Simulation summary

orthorhombic CdZnSeTe in Pmm2 by rev-vdW-DF2 → volume 29.4 Å³/atom